DFT results

With vdW-DF3-opt1, we obtain for tetragonal magnesium acetylide (P42/mnm) (remark: without LO-TO splitting) an ω_max(Γ) of 1946 1/cm.